Calculations on an Al–F defect pair (Al(Ga)–F(N)) in wurtzite gallium mononitride [P6_3mc] (lowest-energy configuration for each charge state) with HSE06 (remark: not checked against measurements) yield a minimum principal component of the elastic dipole tensor for q = 0 (positive = expansive) of -4.6 eV, an intermediate eigenvalue of the elastic dipole tensor in charge state 0 (positive for lattice expansion) of 5.4 eV and a largest principal value of the elastic dipole tensor in charge state 0 (positive for lattice expansion) of 13.5 eV.
Calculations on zinc blende Al0.75Sc0.25N with Lu on 4.17% of the cation sites (stress-free, one quasi-random Al34Sc12Lu2N48 cell) with PBEsol (remark: not checked against measurements) yield an a of 4.523 Å.
Calculations on the gas-phase dissociation CoI(CO) → CoI + CO with ωB97M-V//ωB97X-D3(BJ) (remark: not checked against measurements) yield a bond dissociation energy at 0 K of 1.54 eV.
With RPBE on r2SCAN+rVV10 geometries, we obtain for isolated Rh atom on substrate-free 1H-WS2 single layer with two side-by-side through-thickness S divacancies (remark: the same calculation in r2SCAN+rVV10 missed its lab check) an E_bind at the most favourable binding site, free-atom reference, positive when bound of 4.07 eV, a transition-state energy for penetration relative to the free atom of -1.56 eV, an energy change from an adatom on the pristine sheet to the most stable site of -2.03 eV and an ETS for penetration vs. adatom on the pristine sheet of 0.49 eV.
With r2SCAN, we obtain for the coherent twin boundary with (111) as the twin plane in BAs (boron monoarsenide) [F-43m] (ortho-twin, ε∥ = −2% (biaxial)) (remark: not checked against measurements) a planar fault energy of -7.5 mJ/m².
Calculations on CF adsorbed on Si(100)-(2×1), with one H on each dimer atom (coverage 0.85 per nm², reacted: its C on 2 Si, inserted into a surface bond, and in the surface 1 Si-Si bond opened) with r2SCAN+rVV10 yield a shortest C(adsorbate)-Si(surface) bond length of 1.87 Å.
Calculations on Nb on the Ga site in CuAu-I ordered In0.5Ga0.5As [P-4m2] (total magnetization (μB): 1 for q = +1, 2 for q = 0) with DD-r2SCAN yield a configuration-coordinate difference ΔQ between the q = +1 and q = 0 equilibrium geometries of 1.40 amu^½ Å and a maximum atomic displacement between charge states +1 and 0 of 0.05 Å.
Calculations on the gas-phase reaction Mo(OiPr)6 → Mo(OiPr)5 + OiPr with ωB97M(2)//PBE0-D3(BJ) (remark: not checked against measurements) yield a reaction enthalpy for bond cleavage at 298 K of 235.8 kJ/mol.
Calculations on the prismatic stacking fault (PSF) on the (11-20) plane of BN (boron nitride) [P6_3mc] (translation 1/2[1-101], fault repeat distance of 31 Å) with TASK on r2SCAN geometries (remark: not checked against measurements) yield a theoretical bandgap narrowing of 0.291 eV, a valence band maximum relative to that of the perfect crystal of 0.040 eV and a conduction band offset relative to the perfect crystal (positive upward) of -0.251 eV.
With harmonic transition-state theory on optB88-vdW//rev-vdW-DF2, we obtain for the reaction B2* → 2 B* on Si-terminated C54-TiSi2(111) (remark: the same calculation in rev-vdW-DF2 missed its lab check on barriers; the saddle has no imaginary mode on a rigid slab; the surface itself rearranges; the barrier may be too low, as DFT didn't follow the whole path) a log10 k_fwd (s⁻¹) at 200 °C of -2.8, a log10 k_fwd (s⁻¹) at 300 °C of 0.0 and a log10 k_fwd (s⁻¹) at 400 °C of 1.9.
Calculations on a Si vacancy in LaSi2 (lanthanum disilicide) [I4_1/amd] with r2SCAN + dilute-defect thermodynamics with r2SCAN vibrations (remark: this method missed its lab check on diffusion in compounds) yield a log₁₀ of the thermal-equilibrium defect concentration per lattice site at 400 °C at exact stoichiometry of -5.8, a lg cd at thermal equilibrium, 400 °C, +0.2 at.% La off stoichiometry, cd per lattice site of -2.2 and a lg cd at thermal equilibrium, 400 °C, +0.2 at.% Si off stoichiometry, cd per lattice site of -7.6.
With HSE06 on r2SCAN geometries, we obtain for an O atom (bonded to 1 In, 1 Ga and 2 Zn at 1.85 to 2.47 Å) in non-crystalline In–Ga–Zn oxide with [In]:[Ga]:[Zn] = 5:1:3 (melt-quench model no. 2, without defects) (remark: such values missed their lab check; a learned potential made the glass) a C_Q (e²qQ/h) of ¹⁷O of -4.58 MHz.
With harmonic transition-state theory on optB88-vdW//rev-vdW-DF2, we obtain for the reaction Ru(cymene)(tmm)* → Ru(cyclo[C(CH(CH3)2)CHCHC(CH2)CHCH])(tmm)* + H* on Ru(0001) precovered with 5.0 H per nm² (1.59 nm² cell, cymene: p-cymene, tmm: trimethylenemethane) (remark: the same calculation in rev-vdW-DF2 missed its lab check on clean surfaces' barriers; the search may have missed a lower arrangement of the layer; any barrier to entering the layer is left out; may be too fast, as any rise to the separated fragments isn't counted) a common logarithm of the reaction probability per surface collision from the gas phase at 300 °C, layer blocking not included of 0.0.
Calculations on the gas-phase electron–InHFCl collision process yielding the InHCl⁺ fragment ion, a neutral F atom and 2 free electrons with ωB97M-V//ωB97X-D3(BJ) (remark: not checked against measurements) yield a thermochemical onset at 0 K of 12.16 eV.
Calculations on the reaction C6H11* + H2 → C6H12 + H* at a full inhibitor layer of 3-hexyne (bound by hexyne + H* → C6H11*; 2.8 per nm²) on model native oxide of Cu: Cu2O(100), bridging OH coverage 5.6 per nm² (1.43 nm² surface unit cell) with HSE06-D3(BJ)//r2SCAN+rVV10 (remark: r2SCAN+rVV10 missed its lab check on layers' densities and losses; the gaseous product is hardly bound there) yield a reaction energy to the adsorbed products, relative to the separated reactants of 1.37 eV.
Calculations on the etch step *AlBr + *Br → AlBr2(g) (the Al is an adatom, and takes Br from the terrace) on RuAl(110) with 1.0 Br per nm² on its terrace (1.00 nm² cell) with rev-vdW-DF2//r2SCAN+rVV10 (remark: not checked against measurements; a higher saddle may lie on the way; its electronic state is in doubt; r2SCAN+rVV10's magnetism here may be an artefact; the open-shell product is less sure) yield a highest overall barrier between any state and a later state, with the desorption step counted of 3.97 eV.